Computed values

Al1 Sb1 (space group F-43m), phosphorus atom occupying an aluminum lattice site, uncharged
functional: r²SCAN
P off-centering distance d_off: 0.00 angstrom